compound, space group, case, method, remark, result, experiment
isolated Mg⁰–Br⁰ atom pair, -, "lowest-energy electronic solution found, head-on encounter, energy as ECM", scalar-relativistic CCSD(T), not checked against measurements; the basis may hold a barely bound electron too tightly, classical turning point at 300 eV 0.697 Å, -
homogeneous gas-phase ligand metathesis NbCl5 + SiH3N(CH3)2 → Nb(N(CH3)2)Cl4 + SiH3Cl, -, -, ωB97X-D3(BJ), -, "singlet TS entropy relative to isolated reactants (T = 298 K, p = 1 bar) -204.6 J/(mol K); zero-point energy of the singlet transition state relative to the separated reactants 9.6 kJ/mol", -
amorphous oxide of In and Ga in the atomic ratio 1:5, -, "O atom (bonded to 3 Ga; 3.33 Å from the defect) at an O vacancy holding two H (charge 0; as two H on metals; the missing O was bonded to 1 In and 3 Ga; nearest metals Ga at 2.1 Å, Ga at 2.1 Å, In at 2.3 Å, Ga at 2.8 Å and In at 3.5 Å)", r2SCAN, such values missed their lab check; a learned potential made the glass, electric quadrupole coupling constant C_Q of the O-17 nucleus 5.57 MHz; EFG tensor asymmetry 0.13, -
gaseous SnMe3(GeH3), -, name: (germyl)trimethyltin, binary-encounter-Bethe (BEB) theory on Hartree-Fock orbitals with an ωB97M-V threshold, not checked against measurements, total cross section for ionization by electron impact at 70 eV 17.5 Å²; total cross section for ionization by electron impact at 100 eV 16.5 Å²; total cross section for ionization by electron impact at 200 eV 12.5 Å²; total cross section for ionization by electron impact at 500 eV 7.03 Å²; total cross section for ionization by electron impact at 1000 eV 4.19 Å², -
m-HfO2, -, "interstitial hydrogen atom (H_{i}), charge +1, C1 symmetry, local vibrational mode: the highest of 2, mainly a stretch of O-H", r2SCAN, -, kinetic energy distribution (KED) fraction for the H atom in the defect 0.94; normalized kinetic energy distribution (KED) weight in the mode for a neighboring O atom 0.98 Å away from the defect's H 0.06, -
KCu4Sb2, "R-3m, no. 166", at the r2SCAN equilibrium geometry, r2SCAN+SOC + Boltzmann transport with a constant relaxation time, "the same calculation in r2SCAN missed its lab check on Hall coefficients for a constant mean free path; the mean Hall coefficient's sign depends on the scattering that is assumed; so anisotropic that a polycrystal's value can lie far from the mean; numerically unsure, as it hardly conducts in one direction", "ordinary RH at 295 K (H ∥ a, low-field limit, negative if electron-like) -6.12 ×10⁻¹⁰ m³/C; 295 K low-field ordinary Hall coefficient (B along c, electrons negative, holes positive) 4.14 ×10⁻¹⁰ m³/C; ordinary Hall coefficient R0 in the weak-field limit at 295 K, averaged over directions (negative for electron-like carriers) -2.70 ×10⁻¹⁰ m³/C", -
gas-phase reaction RuO4 + Si(OOH)(OSiH3)3 → RuO3(OOSi(OSiH3)3)(OH), -, second reactant: a molecular model of a hydroperoxide; surface modeled: silica, ωB97M-V//ωB97X-D3(BJ), not checked against measurements, activation enthalpy at 298 K relative to the separated reactants on the singlet surface 99.9 kJ/mol, -
aniline inhibitor adsorbed on uncovered Ta(110), -, 0.81 intact molecules per nm², r2SCAN+rVV10, -, "adsorbate charge state from Bader charge analysis (net charge, electron gain negative) -1.30 e; adsorbate-induced work-function shift, Δφ -1.29 eV", -
bare silicon (001) surface with a 2×1 reconstruction, -, "band of the antisymmetric deformation of SiH3 bonded to Ge (2 modes per cell) at the reacting site after the step SiH4(g) → SiH3* + H* (at neighbouring atoms of two dimers in one row (bare Ge and bare Ge)), A_cell = 2.4 nm²", PBEsol, "not checked against measurements; the product may have lower forms; rough, from few k-points", "absolute IR intensity A per cell (E ∥ surface, both directions summed) 110 km/mol", -
InP, F-43m, "in uniaxial strain normal to (111), lateral lattice held", r2SCAN, -, σ_true at 1.2% tensile strain 1.54 GPa; σ_true at 3% tensile strain 3.68 GPa; σ_true at 6% tensile strain 6.86 GPa; σ_true at 9% tensile strain 9.45 GPa; σ_true at 12% tensile strain 11.2 GPa; σ_true at 15% tensile strain 12.0 GPa, -
"Si dangling bond with mixed back-bonding (two C, one N) near nitrided-SiO2-covered 4H-SiC(11-20)", -, "0.6 Å into the 4H-SiC from interface 2, total charge +1, reaction: Si-H + H in a bond of the channel → bare Si + H2", r2SCAN + harmonic transition-state theory, one path at one site in one model; the bonds that change differ from those named; only H's modes are counted; no tunnelling; the same calculation in HSE06 missed its lab check, "forward-rate isotope ratio, H over D, at T = 125 °C 2.8; forward-rate isotope ratio, H over D, at T = 400 °C 2.0; kH/kD for the reverse reaction at 125 °C 1.8; kH/kD for the reverse reaction at 400 °C 1.8", -
Ti(NH2)Br2 adsorbed on the N/Ti-terminated TiN(100) surface, -, -, optB88-vdW//rev-vdW-DF2, the same calculation in rev-vdW-DF2 missed its lab check, "formation energy (reference phases: Ti(s), HBr(g), NH3(g), H2(g)) -5.67 eV", -
A15 Mo3Al, -, -, RPBE, -, a-axis length 4.9913 Å, a = 4.96 Å (cP8)
individual copper atom on otherwise adsorbate-free germanium (100) with rows of buckled dimers forming a p(2×2) structure, -, before reaction with the surface, r2SCAN+rVV10, this method missed its lab check; an atom lies within the surface, "adatom adsorption energy vs. free atom, sign chosen so that positive means bound 3.04 eV", -
bare (111) face of copper, -, "reaction Ru(tmm)(CO)3 → Ru(tmm)(CO)2* + CO* (Ru(tmm)(CO)3 = tricarbonyl(trimethylenemethane)ruthenium) at a full inhibitor layer of methanesulfonic acid (bound by MeSO3H → CH3SO3* + ½ H2; 5.4 per nm²), slab cell with a surface area of 1.48 nm²", rev-vdW-DF2//r2SCAN+rVV10, "not checked against measurements; a surface atom is drawn up, over an unknown barrier; the inhibitors move aside, over an unknown barrier; the reference layer relaxed to a lower form", E(adsorbed products) − E(separated reactants) 1.26 eV, -
MoF5 adsorbed on Mo(321), -, -, optB88-vdW//rev-vdW-DF2, "the same calculation in rev-vdW-DF2 missed its lab check on binding energies; some starts fell apart, so it may be short-lived", harmonic free energy of adsorption at 10 Pa and 200 °C -3.33 eV; harmonic free energy of adsorption at 10 Pa and 300 °C -3.04 eV; harmonic free energy of adsorption at 10 Pa and 400 °C -2.74 eV, -